Calculated properties

compound	space group	case	method	result	measured
HgBrI	#36	1 GPa	HSE06+D3	lattice parameter a 4.515 Å; length of lattice vector b 7.248 Å; cell length c 12.89 Å; crystal density 6.416 g/cm^3; mean NN distance 2.535 Å; minimum first-shell distance around I 2.633 Å	-
Nb2Mn3Pt	#194	-	r2SCAN	lattice parameter a 4.786 Å; cell length c 8.298 Å; crystal density 11.01 g/cm^3; mean NN distance 2.471 Å	-
CsMg2Cu2As3	#47	1 GPa	r2SCAN	lattice parameter a 3.917 Å; length of lattice vector b 4.327 Å; cell length c 10.79 Å; crystal density 4.846 g/cm^3; mean NN distance 2.671 Å; minimum first-shell distance around Mg 2.548 Å	-
Cr3Al4	#139	-	PBEsol	lattice parameter a 2.991 Å; cell length c 20.69 Å; crystal density 4.736 g/cm^3; mean NN distance 2.519 Å; minimum first-shell distance around Cr 2.430 Å; largest Cr–ligand distance in the first coordination shell 2.640 Å	-
KRb3Na2Ir2Br12	Cm	-	r2SCAN	lattice parameter a 18.91 Å; length of lattice vector b 7.414 Å; cell length c 12.84 Å; crystal density 4.227 g/cm^3; mean NN distance 2.750 Å; conventional unit cell angle β 132.7 deg	-
Ta3Pt4	I4/mmm	-	r2SCAN	lattice parameter a 3.368 Å; cell length c 20.39 Å; crystal density 19.00 g/cm^3; mean NN distance 2.720 Å	-
Mg3BN3	#123	uniaxially strained by +1.5% along [001]	HSE06	lattice parameter a 3.069 Å; cell length c 7.977 Å; crystal density 2.779 g/cm^3; mean NN distance 1.760 Å; minimum first-shell distance around N 1.340 Å; largest N–ligand distance in the first coordination shell 2.170 Å	Mg3BN3 (hexagonal, Mg3BN3(I), low-pressure phase, P63/mmc): density = 2.39 g/cm³
CrRu3	#221	-	r2SCAN	lattice parameter a 3.745 Å; crystal density 11.23 g/cm^3; mean NN distance 2.648 Å; minimum first-shell distance around Ru 2.648 Å; largest Ru–ligand distance in the first coordination shell 2.648 Å	-